Calculated properties

At the PET-OMAD-S (machine-learned potential) level, a neutral N interstitial in Pd8Ca3Ba (P3m1) (36-atom supercell, elemental reference states) shows an E_form of 0.2 eV. According to DFT-PBEsol, a neutral N interstitial in MoTiSi (Pnma) (24-atom supercell, elemental reference states) has an E_form of -0.3 eV.